Calculated properties

HISS predicts that a Si vacancy with 2 N in place of 2 C beside it near the interface of SiO2 on the polar faces of 4H-SiC (interface 1 (SiO2 on the silicon face, (0001), of 4H-SiC), 3.2 Å into the 4H-SiC) (remark: one site in one model; a broken-symmetry spin state; the same calculation in HSE06 missed its lab check) has an ε(0/-1) − E_VBM, 4H-SiC of 1.87 eV.